With r2SCAN-D4/SMD//B3LYP-D4 with no outer waters and a literature proton hydration energy, we obtain for the reaction [Ru(CH<sub>3</sub>N<sub>5</sub>)<sub>2</sub>(OH)<sub>2</sub>(H<sub>2</sub>O)<sub>2</sub>]⁺(aq) ⇌ [Ru(CH<sub>2</sub>N<sub>5</sub>)(CH<sub>3</sub>N<sub>5</sub>)(OH)<sub>2</sub>(H<sub>2</sub>O)<sub>2</sub>](aq) + H⁺(aq) (ligand, in any protonation state: 5-aminotetrazolate) (remark: the same calculation in ωB97M-V/SMD missed its lab check; the method's mean absolute error on like measurements is 4.0 log units) a pKa at 25 °C of 5.1.
With r2SCAN, we obtain for orthorhombic zirconium disilicide (ZrSi<sub>2</sub>) [Cmcm, No. 63] (C49 structure, axes c < a < b, in tension along [001], other stresses relaxed) (remark: past the first instability in r2SCAN) a true tensile stress (at 10% tensile strain) of 18.2 GPa, a true tensile stress (at 12.5% tensile strain) of 20.6 GPa, a true tensile stress (at 15% tensile strain) of 22.8 GPa, a true tensile stress (at 17.5% tensile strain) of 25.1 GPa, a true tensile stress (at 20% tensile strain) of 26.7 GPa and a true tensile stress (at 22.5% tensile strain) of 27.8 GPa.
With HISS, we obtain for Ag on Al's site in wurtzite AlN [P63mc] (net spin 3 μB at charge +1 and 2 μB at charge 0) (remark: such values missed their lab check) a relaxation energy (charge +1, from the geometry of charge 0) of 0.53 eV, a Huang Rhys factor (charge +1, from the geometry of charge 0) of 8.8, an effective phonon energy (charge +1, along the +1/0 configuration coordinate) of 48 meV, a relaxation energy (charge 0, from the geometry of charge +1) of 0.55 eV, a Huang Rhys factor (charge 0, from the geometry of charge +1) of 8.7 and an effective phonon energy (charge 0, along the +1/0 configuration coordinate) of 51 meV.
Calculations on a surface Ga atom (bonded to 3 N, and to O of the adsorbate; level with the adsorbate-free surface's top heavy atom) beside intact adsorbed O2 on GaN(10-10) (clean surface) (coverage 1.01 per nm²) with HSE06 ΔSCF on r2SCAN+rVV10 geometries (remark: its lab check passed, but had no case like this; its calibration, in a metal, may not carry over) yield a core-level Ga 2p3/2 binding energy (from the vacuum level of the adsorbate-free surface, calibrated to one measured line) of 1122.05 eV.
Calculations on Zn on Ga's site next to interstitial H in β-Ga2O3 [C2/m] (charge +1, spin 1/2, on the Ga site with 4 O at a mean 1.84 Å, about C1 symmetry, nucleus: H with 1 O at 1.02 Å, part of the defect, 3.27 Å from the atom with the most spin) with PBEsol on HSE06 geometries yield an isotropic ¹H hyperfine coupling a of 0.03 MHz, an axial ¹H hyperfine coupling b (A∥ = a + 2b) of 1.35 MHz and a net spin on the atom (in its Voronoi cell) of 0.000 electrons.
Calculations on Ru on Zr's site in monoclinic ZrO2 [P21/c] (charge +2, spin 1, about C1 symmetry, nucleus: Ru with 7 O at 1.84 to 2.15 Å, part of the defect and with the most spin) with r2SCAN on HSE06 geometries (remark: not checked against measurements; the ground state is unsure) yield a quadrupole coupling eQVzz/h of ¹⁰¹Ru of 108 MHz.
With PBEsol on rescaled r2SCAN geometries, we obtain for a free-standing 1.13 nm thick (11-20) film of hexagonal molybdenum phosphide (MoP) [P-6m2, No. 187] (7 atomic layers, with 5.6 O atoms/nm² adsorbed in an ordered layer on the top face, 300 K, current along [0001]) (remark: not checked against measurements; functionals differ widely on its moments) a ballistic conductance per width of 6.31 G₀/nm, a ballistic conductance per cross-sectional area of 0.435 ×10¹⁵ S/m², a ratio to the bulk's ballistic conductance per area of 0.573 and a ratio to the bulk's conductivity (at the same constant relaxation time) of 0.302.
With transition-state theory on rev-vdW-DF2//r2SCAN+rVV10, we obtain for the etch step (*Ge)(*Si)(*SiH)Ge(OH) + H2O(g) + H2O(g) → (*Ge)(*SiH)Ge(OH)2 + *SiH + H2O(g) (H2O breaking the Ge-Si back bond, with a second H2O as the proton's relay) on Si0.5Ge0.5(100)-(2×1), with one H on each dimer atom (at the Ge that starts bonded to O at 1.81, Si at 2.40, Si at 2.48 and Ge at 2.45 Å, whose 2.40 Å bond breaks, 1.22 nm² cell) (remark: r2SCAN+rVV10 missed its lab check on barriers; one random arrangement of the alloy) a log10 of the rate constant of crossing the barrier in s⁻¹ (from the adsorbed state, 25 °C) of -17.7, a log10 of the rate constant of crossing the barrier in s⁻¹ (from the adsorbed state, 250 °C) of -5.3 and a log10 of the rate constant of crossing the barrier in s⁻¹ (from the adsorbed state, 600 °C) of 1.3.
With r2SCAN, we obtain for P at a Σ = 5 (001) twist boundary in bcc Mo (substituting for Mo 0.4 Å from the boundary plane, one solute atom per 0.99 nm²) (remark: this method missed its lab check) a segregation energy from a substitutional site in bulk Mo (negative if bound) of -1.78 eV.
With ωB97X-D3(BJ), we obtain for gaseous Ta(CH3)(OH)2Cl2 a dipole moment of 1.48 D.
Calculations on an excess Ge atom in non-crystalline AlN (charge 0, mean over cells' lowest sites) with r2SCAN+rVV10 on r2SCAN geometries (remark: not checked against measurements; a learned potential made the glass) yield a solution energy (against bulk Ge) of 2.07 eV and a solution energy (against a free Ge atom) of -1.99 eV.
With RPBE, we obtain for a nitrogen dopant on a sulfur site in 2H-molybdenum(IV) sulfide (2H polytype, at the measured lattice, charge -1, C3v symmetry) a mean distance from N to 3 Mo neighbours (for the defect's N) of 2.030 Å.
Calculations on a Zn atom (bonded to 5 O; to 4 O without the defect; 3.74 Å from the defect) at interstitial H (charge -1; as a hydroxyl; nearest metals Ga at 2.3 Å, Zn at 2.4 Å, Zn at 2.6 Å, Zn at 2.7 Å and Zn at 3.0 Å) in a-GaZnO (Ga:Zn = 1:2) with HSE06 on r2SCAN geometries (remark: such values missed their lab check; a learned potential made the glass; metals trap two of the electrons, and in HSE06 such forms are almost never as stable as charge +1; includes a lasting rearrangement of the glass) yield a quadrupole coupling C_Q of ⁶⁷Zn of 14.0 MHz.
With HSE06, we obtain for an added Cl atom (bonded to 1 Si at 2.06 Å; 1.4 Å into the amorphous SiO2 from the Si0.75Ge0.25/SiO2 interface at the channel's lower face) at a Si dangling bond (backed by two Ge and one O) with added Cl (charge 0; 0.5 Å into the amorphous SiO2 from the Si0.75Ge0.25/SiO2 interface at the channel's lower face) in a stack of HfO<sub>2</sub> with an interfacial layer of SiO<sub>2</sub> on Si<sub>0.75</sub>Ge<sub>0.25</sub>(001) strained to match silicon (remark: one small model of the interface; the alloy is an ordered stand-in) an intrinsic-atomic-orbital (IAO) charge of Cl (ground state) of -0.28 e.
Calculations on aqueous-phase Si–N bond cleavage by H2O in the silicon nitride model cluster SiF<sub>3</sub>-NHSiH<sub>3</sub> (2 further explicit waters, in pure water, associative path) with ωB97M-V/SMD//B3LYP-D4 (remark: this method missed its lab check) yield an electronic energy of the third intermediate relative to the separated reactants (adduct) of -45.8 kJ/mol, an electronic energy of the fourth transition state relative to the separated reactants (H transfer) of -38.0 kJ/mol, an electronic energy of the fourth intermediate relative to the separated reactants (adduct) of -81.9 kJ/mol and an electronic energy of the product complex relative to the separated reactants of -115.6 kJ/mol.
With PBEsol, we obtain for the band of the antisymmetric N-H stretch of weakly hydrogen-bonded NH2 bonded to two Hf (2 modes per cell) at the reacting site after the step N-H* + HfCl4 → N-HfCl3* + HCl on aminated monoclinic HfO<sub>2</sub>(001) with 3.8 bridging NH<sub>2</sub> and 3.8 bridging OH per nm² (1.1 nm² cell) (remark: such values missed their lab check in r2SCAN+rVV10; the product may have lower forms) a harmonic wavenumber (intensity-weighted mean) of 3442 cm-1.
Calculations on an O atom (bonded to 4 In; 2.82 Å from the defect) at an O vacancy (charge +2; the missing O was bonded to 4 In; nearest metals In at 2.3 Å, In at 2.5 Å, In at 2.5 Å, In at 3.1 Å and In at 3.6 Å) in amorphous In-Ga-Zn-O (In:Ga:Zn = 10:1:1) with LAK on r2SCAN geometries (remark: such values missed their lab check; a learned potential made the glass) yield a quadrupole coupling C_Q of ¹⁷O of 3.03 MHz.
Calculations on a Zn atom (in C2H5Zn; bonded to C, and to 2 N of the surface) of reacted ZnEt2 (split into C2H5Zn (on N) and C2H5 (on Si)) on β-Si<sub>3</sub>N<sub>4</sub> (10-10) surface without adsorbates (coverage 0.76 per nm²) with PBEsol ΔSCF on r2SCAN+rVV10 geometries (remark: not checked against measurements; other products may be lower) yield a core-level Zn 2p3/2 binding-energy shift (relative to Zn bonded to 2 C in gaseous ZnEt2) of -1.25 eV.
Calculations on W on Nb's site at the 1/2⟨111⟩ edge dislocation in Nb [Im-3m] (Burgers vector 1/2⟨111⟩, line along ⟨112⟩, glide plane (110), one defect per 8.0 Å of line) with RPBE on PBEsol geometries (remark: the same calculation in r2SCAN missed its lab check in other metals; only the best place tried, as it's hardly bound or is repelled) yield a binding energy to the dislocation (positive if they attract) of -0.06 eV.
With PBEsol ΔSCF on r2SCAN+rVV10 geometries, we obtain for a surface Ti atom (bonded to 5 O, and to O of the adsorbate; 0.6 Å below the adsorbate-free surface's top heavy atom) beside intact adsorbed AlMe2(OiPr) on bare, unpassivated (101) surface of the anatase polymorph of TiO<sub>2</sub> (coverage 0.86 per nm²) (remark: its lab check passed, but had no case like this; less sure, as electrons probably drifted into a level that the hole pulls down; less sure for a transition metal in a compound) a core-level Ti 2p3/2 binding-energy shift (relative to the substrate's own line) of -0.02 eV.
Calculations on a vacant Si site near the interface of SiO<sub>2</sub> on 4H-SiC(1-100) (1.9 Å into the 4H-SiC from interface 1, at a site bonded to 4 C) with HSE06 (remark: one site in one model; the defect moves or rebonds away from this site; a broken-symmetry spin state) yield a net spin moment (charge state 0) of 0.00 μB, a shortest distance across the vacancy, C-C (charge state 0) of 1.56 Å and a largest Hirshfeld spin of one atom, on C (charge state 0) of 0.42 μB.
With r2SCAN-D4/SMD//B3LYP-D4, we obtain for the aqueous cleavage of the Si-N bond of Si(OH)3-NH2 (a cluster model of silicon nitride) by NH3 (3 further explicit waters, etchant at 1 mol/L, associative path) (remark: this method missed its lab check; the change with temperature is unreliable; ωB97M-V's Si-N barriers are far below those from measured etch rates) a log10 of the Eyring rate per bond in s⁻¹ (80 °C, 1 mol/L of etchant) of 5.0.
Calculations on gaseous SnCl2Br (name: bromodichlorotin) with binary-encounter-Bethe (BEB) theory on G0W0 levels//ωB97X-D3(BJ) (remark: not checked against measurements) yield a total electron-impact ionization cross section at 70 eV of 14.9 Å², a total electron-impact ionization cross section at 100 eV of 13.9 Å², a total electron-impact ionization cross section at 200 eV of 10.4 Å², a total electron-impact ionization cross section at 500 eV of 5.79 Å² and a total electron-impact ionization cross section at 1000 eV of 3.43 Å².
Calculations on the platinum-tellurium pair (Pt<sub>Si</sub>–Te<sub>Si</sub>) in silicon (Si) (charge +1, spin 1/2, about Cs symmetry, nucleus: Pt with 3 Si at 2.32 to 2.33 Å and 1 Te at 2.59 Å, part of the defect and with the most spin) with HSE06 yield a net spin on the atom (in its Voronoi cell) of 0.231 electrons, a net s spin on the atom (in its PAW sphere) of -0.001 electrons, a net p spin on the atom (in its PAW sphere) of 0.029 electrons and a net d spin on the atom (in its PAW sphere) of 0.056 electrons.
Calculations on W solute at the Σ3 (112)[1-10] STGB in fcc Cu (one solute atom per 0.63 nm²) with RPBE (remark: the same calculation in r2SCAN missed its lab check) yield a segregation energy from a substitutional site in bulk Cu (negative if bound) (most stable site) of -0.15 eV.
With PBEsol on rescaled r2SCAN geometries, we obtain for a free-standing 0.64 nm thick (111) film of TaC [Fm-3m] (5 atomic layers, both faces Ta-terminated, 300 K, current along [1-21]) (remark: not checked against measurements) a ballistic conductance per width (Fermi level shifted by -0.2 eV) of 9.73 G₀/nm, a ballistic conductance per width (Fermi level shifted by -0.1 eV) of 9.87 G₀/nm, a ballistic conductance per width (Fermi level shifted by +0.1 eV) of 6.47 G₀/nm and a ballistic conductance per width (Fermi level shifted by +0.2 eV) of 6.06 G₀/nm.
With HISS, we obtain for near-interfacial nitrogen vacancy in the Si<sub>3</sub>N<sub>4</sub>/GaN(1-100) system (1.6 Å into the GaN from interface 2, at a site bonded to 4 Ga) (remark: one site in one model; a charge may be bound only by the small cell; the same calculation in HSE06 missed its lab check) an effective correlation energy U (charge -2) of -0.27 eV.
Calculations on the reaction Rh(acac)3* → Rh(acac)3(g) at the added Rh atom (originally bonded to 3 Rh) on adatom on Rh(111) (1.55 nm² cell) with r2SCAN+rVV10 (remark: not checked against measurements; a state may be metastable; crowded by its periodic images; its electronic state is in doubt; r2SCAN+rVV10's magnetism here may be an artefact) yield a desorption energy of the etch product of 4.07 eV.
With r2SCAN with HSE06 band edges, we obtain for the tungsten interstitial in rhombohedral lanthanum aluminum oxide [R-3c, No. 167] (remark: a lower state may be missing; spin-orbit coupling matters here, and is left out; less sure for a partly filled d or f shell; r2SCAN misplaces the host's 4f levels; the host's gap may be too narrow) a transition level above valence band (+2/+1) of 3.58 eV, a transition level below conduction band (+2/+1) of 1.74 eV, a transition level above valence band (+1/0) of 4.05 eV, a transition level below conduction band (+1/0) of 1.27 eV, a transition level above valence band (0/-1) of 4.57 eV and a transition level below conduction band (0/-1) of 0.75 eV.
Calculations on a shorted capacitor of polar (Pca21) ZrO2 (001) between Pt(110) electrodes (8 cation planes thick, fcc Pt strained to fit the film, abrupt single-domain model, polarization counted from cubic fluorite, polarized from bottom to top, with one O moved from the film's outermost layer into the electrode at the top interface, one per 80 Å², neutral cell, planes counted from the interface that the polarization points away from) with r2SCAN+rVV10 (remark: not checked against measurements; the electrode is strained by up to 5.3%; an electrode reconstructed; the defect may be spread over several sites) yield a mean cation Bader charge in cation plane 7 of 2.67 e and a mean cation Bader charge in cation plane 8 of 2.48 e.
With HSE06, we obtain for the carbon-fluorine pair (C<sub>Al</sub>–F<sub>O</sub>) in α-aluminium oxide [R-3c, No. 167] (charge +3, spin 1/2, about C1 symmetry, nucleus: Al with 6 O at 1.83 to 2.00 Å, 1.88 Å from the atom with the most spin) a net spin on the atom (in its Voronoi cell) of -0.009 electrons, a net s spin on the atom (in its PAW sphere) of -0.003 electrons, a net p spin on the atom (in its PAW sphere) of -0.005 electrons and a net d spin on the atom (in its PAW sphere) of -0.002 electrons.
Calculations on gas-phase abstraction from Nb(CH<sub>3</sub>)<sub>3</sub>Cl<sub>2</sub> by OH to form Nb(CH<sub>2</sub>)(CH<sub>3</sub>)<sub>2</sub>Cl<sub>2</sub> and H<sub>2</sub>O with r2SCAN-D4//ωB97X-D3(BJ) (remark: the same calculation in ωB97M-V missed its lab check on activation energies) yield an activation enthalpy at 298 K (from separated reactants, doublet path) of -30.5 kJ/mol.